* 4H-SiC (P6_3mc, hexagonal), Re_Si defect, 4H phase, 1×10²⁰ defects/cm³ on Si h sites, +1 charge state, spin moment 2 μB each, excluding scattering by free carriers, isotropic average: PBEsol (partly with r2SCAN force constants) + T-matrix and Boltzmann transport (remark: the same calculation in r2SCAN missed its lab check on dopants that give free carriers; the defect's scattering is probably a little low; leaves out scattering by the defect's spin or reorientation; from a small supercell, whose images affect the defect strongly) lattice thermal conductivity at 300 K (with only the defect's force-constant change) 296 W/(m K)